Calculations on a lone Sb adatom on stepped Ag(111) at the B step (triangular microfacet) with transition-state theory on r2SCAN+rVV10 (remark: this method missed its lab check on barriers) yield an edge-diffusion jump rate per path along the base of the step at 25 °C of 130000 s⁻¹, an edge-diffusion jump rate per path along the base of the step at 100 °C of 3.5e+06 s⁻¹, an edge-diffusion jump rate per path along the base of the step at 250 °C of 1.5e+08 s⁻¹ and an edge-diffusion jump rate per path along the base of the step at 400 °C of 1.2e+09 s⁻¹.
With transition-state theory on PBEsol, we obtain for a single Ta adatom at an A step (with a square microfacet) of Rh(111) (remark: the same calculation in r2SCAN+rVV10 missed its lab check on barriers; the adatom is metastable, as it's lower once it enters or rearranges the surface) an edge-diffusion jump rate per path along the base of the step at 25 °C of 3.5 s⁻¹, an edge-diffusion jump rate per path along the base of the step at 100 °C of 860 s⁻¹, an edge-diffusion jump rate per path along the base of the step at 250 °C of 450000 s⁻¹ and an edge-diffusion jump rate per path along the base of the step at 400 °C of 1.4e+07 s⁻¹.
With transition-state theory on r2SCAN+rVV10, we obtain for a single Ti adatom at an A step (with a square microfacet) of Al(111) (remark: this method missed its lab check on barriers; the adatom is metastable, as it's lower once it enters or rearranges the surface) an edge-diffusion jump rate per path along the base of the step at 25 °C of 1e+06 s⁻¹, an edge-diffusion jump rate per path along the base of the step at 100 °C of 2.2e+07 s⁻¹, an edge-diffusion jump rate per path along the base of the step at 250 °C of 7.1e+08 s⁻¹ and an edge-diffusion jump rate per path along the base of the step at 400 °C of 4.9e+09 s⁻¹.
With transition-state theory on RPBE, we obtain for a single Ag adatom at a close-packed step of fcc Co(100) (remark: the same calculation in r2SCAN+rVV10 missed its lab check on barriers; only a scale, as the barrier is under 3 kT) an edge-diffusion jump rate per path along the base of the step at 250 °C of 9.4e+10 s⁻¹ and an edge-diffusion jump rate per path along the base of the step at 400 °C of 1.8e+11 s⁻¹.
With transition-state theory on r2SCAN+rVV10, we obtain for a single Ti adatom at a type-A step edge (square microfacet) of Re(0001) (remark: this method missed its lab check on barriers) an edge-diffusion jump rate per path along the base of the step at 25 °C of 1.7e+07 s⁻¹, an edge-diffusion jump rate per path along the base of the step at 100 °C of 2.2e+08 s⁻¹, an edge-diffusion jump rate per path along the base of the step at 250 °C of 3.9e+09 s⁻¹ and an edge-diffusion jump rate per path along the base of the step at 400 °C of 1.9e+10 s⁻¹.
Calculations on a lone Al adatom on stepped Hf(0001) at the B step (triangular microfacet) with transition-state theory on r2SCAN+rVV10 with PBEsol's prefactor (remark: this method missed its lab check on barriers; the slab's magnetism may be an artefact) yield an edge-diffusion jump rate per path along the base of the step at 25 °C of 6700 s⁻¹, an edge-diffusion jump rate per path along the base of the step at 100 °C of 380000 s⁻¹, an edge-diffusion jump rate per path along the base of the step at 250 °C of 3.9e+07 s⁻¹ and an edge-diffusion jump rate per path along the base of the step at 400 °C of 5e+08 s⁻¹.
With transition-state theory on r2SCAN+rVV10 with PBEsol's prefactor, we obtain for a stepped Ta(110) surface with a single In adatom at a close-packed step (remark: this method missed its lab check on barriers; the slab's magnetism may be an artefact) an edge-diffusion jump rate per path along the base of the step at 25 °C of 8.1e+07 s⁻¹, an edge-diffusion jump rate per path along the base of the step at 100 °C of 6e+08 s⁻¹, an edge-diffusion jump rate per path along the base of the step at 250 °C of 5.9e+09 s⁻¹ and an edge-diffusion jump rate per path along the base of the step at 400 °C of 2.1e+10 s⁻¹.
Calculations on a lone Co adatom on stepped Ti(0001) at the B step (triangular microfacet) with transition-state theory on r2SCAN+rVV10 with PBEsol's prefactor (remark: this method missed its lab check on barriers; the prefactor is assumed, and may be tenfold off) yield an edge-diffusion jump rate per path along the base of the step at 25 °C of 1.8e+09 s⁻¹, an edge-diffusion jump rate per path along the base of the step at 100 °C of 7.9e+09 s⁻¹, an edge-diffusion jump rate per path along the base of the step at 250 °C of 4.4e+10 s⁻¹ and an edge-diffusion jump rate per path along the base of the step at 400 °C of 1.1e+11 s⁻¹.